First-principles data

When ScInAu2O6 (#10) is calculated with DFT-PBEsol, the isotropic shear modulus μ (Hill approximation) is 51.12 GPa, the Hill-averaged Young's modulus is 137.6 GPa, the ν_H is 0.346, the speed of sound (longitudinal, polycrystalline) is 5.106 km s⁻¹ and the aggregate shear-wave velocity V_S is 2.479 km s⁻¹.
When Ba3B2Sn3O12 (#189) is calculated with SevenNet-0 (machine-learned potential), the isotropic shear modulus μ (Hill approximation) is 45.03 GPa, the Hill-averaged Young's modulus is 120.4 GPa, the c11 is 194.0 GPa, the c12 is 88.13 GPa, the c13 is 83.75 GPa and the c33 is 204.6 GPa.